Simulation summary

CaTa2N3 [P63/mcm], (10-10) surface
functional: DFT (r2SCAN)
E_surf: 1.69 J/m^2

Ca3Al2P4 [#15], (10-1) face
functional: r2SCAN+rVV10
E_surf: 0.77 J/m^2

orthorhombic Y2TiO5 [Pnma]
functional: r2SCANh
remark: without LO-TO splitting
maximum zone-center phonon frequency (no LO-TO splitting): 876 cm⁻¹

CaNiSi2 [#63]
functional: DFT (r2SCAN)
bulk resistivity at room temperature: 18.8 μΩ-cm

Li2ErCuBr6 [#5]
functional: DFT (PBEsol)
shear modulus: 6 GPa
E-modulus: 16 GPa

Li6Mg [R-3], (6-4-21) surface
functional: DFT (r2SCAN)
E_vac − EF: 2.97 eV

α-ZnP2O6 [#15]
functional: r2SCANh
calculated Eg^dir: 6.89 eV
D_calc: 3.65 g/cm3
energy relative to the most stable decomposition products: -38 meV atom⁻¹
expt.: ZnP2O6 (amorphous): density = 2.88 g/cm³ (melt-quenched glass)

Na2NdP5O15 [#9]
functional: DFT (r2SCAN)
high-frequency dielectric constant ε∞ (r2SCAN): 2.55